DFT results

compound; method; interfacial spacing d [angstrom]
In (101) coating on CaWO4 (001); r2SCAN+rVV10; 2.81
W (110) coating on BeO (10−10); r2SCAN+rVV10; 2.26
Nb (110) coating on Sr-terminated SrSnO3 (010); r2SCAN+rVV10; 2.45
Pd (111) coating on α-cristobalite-type SiO2 (101); r2SCAN+rVV10; 2.29
TiN (001) coating on Pb-terminated PbTiO3 (100); r2SCAN+rVV10; 2.26
Cu(001) on MgCO3(10−14) (calcite structure); r2SCAN+rVV10; 2.24
Ru (0001) coating on Y2Si2O7 (111); r2SCAN+rVV10; 1.82
Ca (111) coating on tetragonal zirconia-type ZrO2 (001); r2SCAN+rVV10; 1.83
AgMg (110) coating on ScN (001); r2SCAN+rVV10; 2.50
Co (0001) coating on SnO (001); r2SCAN+rVV10; 2.33
Ir(111) on Si2N2O(110) (sinoite structure); r2SCAN+rVV10; 2.01
Sc(0001) on BaF2(111) (fluorite structure); r2SCAN+rVV10; 1.94
Ir (111) coating on YF3 (001); r2SCAN+rVV10; 2.23
Bi (0001) coating on AlF3 (01−12); r2SCAN+rVV10; 2.07
Sn (100) coating on Sr-terminated SrHfO3 (010); r2SCAN+rVV10; 2.76
In (101) coating on O-terminated PtCoO2 (0001); r2SCAN+rVV10; 2.11